Computed values

We ran DFT (LDA) on the (11-20) surface of Al2CS (space group R3m) (3.4 Å film) and found that its ionization potential is 5.0 eV.

When the (100) surface of SiGeC2 (space group P-4m2) (11.0 Å film, hydrogen-capped) is calculated with SCAN, the ionization potential is 4.8 eV.

We ran PBE+D3(BJ) on Al2B3As5(11-20) (space group R3m) (3.6 Å film) and found that its ionization potential is 5.3 eV.

We ran revTPSS on the (010) surface of α-HGaO2 (space group Pnma) (4.5 Å film) and found that its ionization potential is 8.5 eV.

We ran DFT (LDA) on SnPbSTe(11-20) (space group R3m) (11.0 Å film) and found that its ionization potential is 4.7 eV.

We ran PBE+D3 on chalcopyrite AgInSe2(110) (4.3 Å film) and found that its ionization potential is 5.8 eV.

We ran DFT-PBEsol on CaCl2(111) (space group Fm-3m) (7.6 Å film) and found that its ionization potential is 7.3 eV.

When monoclinic CaC2-II(010) (8.2 Å film) is calculated with PBE0@PBE, the ionization potential is 6.6 eV.

We ran DFT-PBE on T2-MgAl2C2(10-11) (space group P-3m1) (10.5 Å film) and found that its ionization potential is 3.6 eV.

When a 2D sheet of TlGaSeTe (space group P3m1) (2 layers) is calculated with r2SCAN+rVV10 (remark: doubtful), the ionization potential is 6.0 eV.

We ran DFT-PBEsol on ordered Si0.75Ge0.25(010) (space group Cc) (10.0 Å film, hydrogen-capped) and found that its ionization potential is 4.1 eV.

We ran HSE06@PBE on ordered Sn0.5Ge0.5O2(010) (space group P21/c) (7.0 Å film) and found that its ionization potential is 9.4 eV.